Computed values

1. La3ZrSb5 in P63/mcm, neutral La vacancy, 36-atom cell: r2SCAN+rVV10 DOS within ~0.4 eV of E<sub>F</sub> 0.415 states/eV per atom
2. Ta2Ir6B in Fm-3m: HSE06 DOS within ~0.4 eV of E<sub>F</sub> 0.362 states/eV per atom
3. La2HfRh4Ge3 in P-4m2, neutral Rh vacancy (site 1 of 3), 30-atom cell: r2SCAN DOS within ~0.4 eV of E<sub>F</sub> 0.570 states/eV per atom
4. MgCd<sub>5</sub>STe<sub>5</sub> in No. 156, Cl on the S site, 1/4 substitution: r2SCAN (remark: doubtful: a label or description may not fit the structure that was computed) mean distance between the dopant and its 4 nearest neighbours 3.030 angstrom
5. Au<sub>6</sub>Ag<sub>2</sub>Zn<sub>3</sub> (100) surface in No. 12, 9.2 Å slab: rVV10+SOC electron work function 4.9 eV
6. ScInS<sub>3</sub> in No. 36: LDA (remark: doubtful) electron band mass 0.73 m0
7. CeMo<sub>2</sub>CSi<sub>2</sub> in No. 123, As on the Si site, 1/8 substitution: r2SCAN+D3(BJ)-ATM substitutional energy 0.0 eV
8. LaYMg<sub>2</sub>Cd<sub>4</sub> in No. 123: r2SCAN V/N 24 Å^3/atom